Simulation summary

Q: What does r²SCAN+rVV10 give for the Y$_3$Pd$_2$Ag$_3$ (1 3 0) surface (Cmcm, no. 63)?
A: The vacuum work function is 3.5 eV.

Task: estimate the DFT (r2SCAN) result for FeCu3Al6 (P3m1).
Answer: maximum local moment m$_{max}$ 1.17 μ_B, saturation magnetic polarisation J$_s$ 0.00 T, Fermi-level spin polarization magnitude 0.00 % and energetic preference for ferromagnetism over the lowest-lying alternative ordering -22 meV per magnetic atom

Task: estimate the DFT (r2SCAN) result for CdBeS2 (Pna21).
Answer: formation enthalpy -1.0 eV/atom

Task: estimate the r²SCAN+rVV10 result for SrCd$_3$O$_4$ (Cmmm, no. 65).
Answer: average volume per atom 14 Å3/atom

Q: What does r²SCAN, against HSE06's band edges give for Cr on Si's site in TiSi2O6 (C2/c)?
A: The donor level below the CBM is 2.81 eV, the acceptor charge transition level referenced to the VBM is 4.27 eV and the depth of the defect's deepest level from the nearer band edge is 2.40 eV.

Task: estimate the DFT (r2SCAN) result for the Ta$_8$Sn (3 0 1) surface (I4/mmm, no. 139).
Answer: vacuum work function 4.7 eV

Task: estimate the r²SCAN+rVV10 result for CdSbO$_2$F (P2$_1$/c, no. 14).
Answer: formation enthalpy -1.7 eV/atom

Experimentally, YNbO4 (C2/c) has a density of 5.57 g/cm³ (β-fergusonite, calculated from cell).
Task: estimate the r²SCAN+rVV10 result for monoclinic YNbO$_4$.
Answer: theoretical density 5.57 g/cm^3, E$_{hull}$ (compound itself excluded from the hull) -116 meV atom⁻¹ and cohesive energy (E$_{coh}$) 7.25 eV/atom

Task: estimate the DFT (r2SCAN) result for TaMoN (P4/nmm, no. 129).
Answer: formation enthalpy -0.9 eV/atom

Task: estimate the the study of a defect (r²SCAN+rVV10, against HSE06's band edges) result for a $\mathrm{H_{i}}$ center in Bi$_3$AsTe$_6$ (R3m, no. 160).
Answer: energy of formation of the defect with the Fermi energy at the gap centre, in the growth limit that favours it 1.10 eV

Task: estimate the r²SCAN+rVV10 result for ordered Bi$_2$Se$_{0.5}$S$_{2.5}$ (P2$_1$/m, no. 11).
Answer: shear modulus 19 GPa and modulus of elasticity 48 GPa

Task: estimate the r²SCAN+rVV10 result for the (121) surface of Gd3Pd4Si4 (Immm).
Answer: vacuum work function 3.8 eV

Task: estimate the hybrid DFT (HSE06) result for Ca$_2$Mg(CO$_3$)$_3$ (P-3c1, no. 165).
Answer: calculated band gap E$_g$ 7.0 eV

Q: What does DFT (r2SCAN) give for Ba$_2$(O$_2$)F$_2$ (C2/m, no. 12)?
A: The shear modulus is 30 GPa and the modulus of elasticity is 78 GPa.

Q: What does r²SCAN+rVV10 give for a $\mathrm{V_{Al}}$ (q = 0) center in Na$_7$Al$_2$Sb$_5$ (P2$_1$/m, no. 11)?
A: The ΔM$_{tot}$ per vacancy is 1 μ_B.

Task: estimate the DFT (r2SCAN) result for the MgZn$_2$Te$_3$ (0 1 0) surface (Imm2, no. 44).
Answer: E$_{surf}$ 0.3 J/m2

Task: estimate the DFT (r2SCAN) result for V$_5$Ge (P4$_2$/mmc, no. 131).
Answer: calculated band gap E$_g$ 0.0 eV

Task: estimate the DFT (r2SCAN) result for the TaPd$_2$Cu (0 0 1) surface (Pmmn, no. 59) (remark: on (001), with the saddle 0.13 eV below the gas).
Answer: r2SCAN activation energy for H$_2$O dissociation from the gas phase 0.00 eV

Q: What does r²SCAN+rVV10 give for Sb$_2$AsS$_2$ (C2/m, no. 12)?
A: The exfoliation energy is 32.0 meV/Å².

Task: estimate the hybrid DFT (HSE06) result for RbCr$_3$O$_8$ (C2/m, no. 12).
Answer: calculated direct gap E$_g$^dir 3.39 eV, theoretical density 3.16 g/cm^3 and E$_{hull}$ (compound itself excluded from the hull) 2 meV atom⁻¹

Task: estimate the hybrid DFT (HSE06) result for a neutral O vacancy in ErCuW2O8 (P-1) (remark: 4f moments left out).
Answer: ΔM$_{tot}$ per vacancy 0.00 μ_B

Task: estimate the band alignment (HSE06, as a correction to r²SCAN) result for the MgIn$_2$O$_4$ (0 0 1) surface (P4$_1$22, no. 91) (against: GaN) (remark: about 0.4 eV less on a face of like energy).
Answer: barrier height for electron injection from GaN (HSE06) -0.86 eV and lower of the electron and hole barriers from GaN (HSE06, most stable facet) -0.86 eV

Q: What does DFT (r2SCAN) give for Cu6TaNbS8 (P-4m2)?
A: The shear modulus is 27 GPa and the modulus of elasticity is 67 GPa.

Task: estimate the DFT-PBEsol result for Ba$_3$Ga$_3$N$_5$ (C2/c, no. 15).
Answer: formation enthalpy -0.6 eV/atom

Task: estimate the r²SCAN+rVV10 result for VMoB$_2$ (Amm2, no. 38).
Answer: theoretical density 7.27 g/cm^3, E$_{hull}$ (compound itself excluded from the hull) -10 meV atom⁻¹, cohesive energy (E$_{coh}$) 6.61 eV/atom and total DOS at the Fermi energy 0.44 per eV per atom

Q: What does DFT (r2SCAN) give for SrPd4P3 (P4/mmm)?
A: The B$_0$ is 128 GPa.

Task: estimate the r²SCAN+U result for Ga$_2$V$_4$O$_9$ (C2/c, no. 15) (element: O, face: (0 0 1)).
Answer: surface oxygen vacancy formation energy 5.23 eV

Q: What does DFT (r2SCAN) give for Ag$_3$Au$_2$Sn (R32, no. 155)?
A: The formation enthalpy is 0.0 eV/atom.

Q: What does r²SCAN+rVV10 give for mullite-type Al$_5$O$_6$(BO$_3$)?
A: The formation enthalpy is -3.2 eV/atom.

Q: What does DFT (r2SCAN) give for the Cu$_2$CdSnTe$_2$S$_2$ (1 1 2) surface (Fmm2, no. 42) (remark: on the Cu2SnTe2S side of (112), nearest to Cd and S)?
A: The r2SCAN activation energy for H$_2$ dissociation from the gas phase is 0.68 eV, the r2SCAN transition-state energy for H$_2$ dissociation is 0.68 eV and the final-state energy for H$_2$ dissociation onto adjacent sites (r2SCAN) is 0.32 eV.

Q: What does DFT (r2SCAN) give for Sr$_4$V$_3$O$_{10}$ (I4/mmm, no. 139)?
A: The theoretical density is 5.37 g/cm^3, the cohesive energy (E$_{coh}$) is 5.96 eV/atom and the total DOS at the Fermi energy is 0.213 per eV per atom.

Task: estimate the DFT (r2SCAN) result for the (101) surface of La5Sn4 (Pnma).
Answer: E$_{surf}$ 0.9 J/m2